DFT results

[RPBE ΔSCF on r2SCAN+rVV10 geometries] clean (111) surface of palladium, surface Pd atom (bonded to H and 9 Pd; level with the adsorbate-free surface's top heavy atom; one of 2 alike) beside reacted B2H6 (split into B2H5 (on Pd) and H (on Pd)), adsorption density 0.95 nm⁻² (remark: its lab check passed, but had no case like this; other products may be lower): Pd 3d5/2 BE (vs. E_F, one-point calibration to experiment) = 335.09 eV, Pd 3d5/2 BE shift from the substrate signal = 0.00 eV